InGa₇Se₅S₃, isolated sheet by HSE03 (remark: doubtful: it includes the strain energy of another functional's geometry) => energy of mixing from In8Se5S3 and Ga8Se5S3 as such sheets 10.92 meV/atom